r2SCAN+D4 gives Cu₂MoSe₄ (I4̄2m, tetragonal) a bulk modulus of 28 GPa.